Q: What does GFN1-xTB (tight binding) give for ordered Si0.5Sn0.5 (Fm-3m, no. 225)?
A: The volume per atom is 19.6 Å³/atom.

Q: What does DFT (PBE) give for MgIrAs2 (R3m, no. 160) (under 1.5 GPa)?
A: The lattice constant a is 4.043 angstrom, the lattice constant c is 19.91 angstrom, the calculated density is 6.476 g/cm³, the ⟨d_NN⟩ is 2.416 angstrom, the minimum first-shell coordination distance d_min of Ir is 2.351 angstrom and the longest Ir bond length in the first coordination shell is 2.393 angstrom.